{"formula": "Ag/Pd(100) (single adatom)", "xc": "PBEsol", "nearest Pd neighbor distance in the transition-state geometry of the most favorable hop [angstrom]": 2.60, "adatom height at the transition state of the easiest hop, relative to the clean surface's outermost atom [angstrom]": 2.12, "Bader charge at the saddle point for the most favorable hop [e]": 0.16, "magnitude of the adatom's Hirshfeld spin moment at the transition state of the lowest-barrier hop [μB]": 0.00}